Simulation summary

[rev-vdW-DF2] SiHI on Co/Si-terminated CoSi2(110): shortest Si–Co bond length between adsorbate and surface = 2.31 Å, minimum Si-Si bond length between adsorbate and surface = 2.46 Å, shortest I–Co bond length between adsorbate and surface = 2.63 Å, intramolecular Si–H bond length of the adsorbed species = 1.50 Å, intramolecular Si–I bond length of the adsorbed species = 2.71 Å
[rev-vdW-DF2] SiClCH3 adsorbate on Co(0001): shortest Si–Co bond length between adsorbate and surface = 2.23 Å, shortest Cl–Co bond length between adsorbate and surface = 2.47 Å, intramolecular C–H bond length of the adsorbed species = 1.10 Å, intramolecular C–Si bond length of the adsorbed species = 1.88 Å, intramolecular Si–Cl bond length of the adsorbed species = 2.24 Å